First-principles data

bare monoclinic HfO2(001), surface Hf atom (bonded to 5 O, and to Cl of the adsorbate; 0.9 Å below the adsorbate-free surface's top heavy atom; one of 2 alike) beside intact adsorbed AlCl3, coverage 0.95 per nm²
functional: r2SCAN ΔSCF on r2SCAN+rVV10 geometries
remark: its lab check passed, but had no case like this; the surface is metastable, as it has a lower form; at best metastable, as a reacted form is lower; less sure for a transition metal in a compound
core-level Hf 4f7/2 binding-energy shift (relative to the substrate's own line): 0.16 eV
initial-state part of the Hf 4f7/2 shift (relative to the substrate's own line): 0.05 eV
final-state (screening) part of the Hf 4f7/2 shift (relative to the substrate's own line): 0.11 eV